Crystal  System  Functional  Remark  Mean bond length of nitrogen with 4 cation neighbours on the face of lower vacuum level E_vac [Å]  Average Bader charge of N bonded to 4 cations at the surface with the lower vacuum level [e]  Mean bond length of oxygen with 2 cation neighbours on the face of lower vacuum level E_vac [Å]  Average Bader charge of O bonded to 2 cations at the surface with the lower vacuum level [e]  Mean bond length of oxygen with 3 cation neighbours on the face of lower vacuum level E_vac [Å]  Average Bader charge of O bonded to 3 cations at the surface with the lower vacuum level [e]
substrate-free ZrO₂ film 5 cation layers thick, cut parallel to the (101) plane of the tetragonal P42/nmc crystal  indexed to lattice parameters 3.6, 3.6 and 5.2 Å, both faces N-substituted, each with 1 × (2 N for 3 O) per 45 Å² cell  r2SCAN+rVV10  not checked against measurements; it may have no barrier to the lower form; only metastable  2.15  -1.70  2.00  -1.31  2.20  -1.35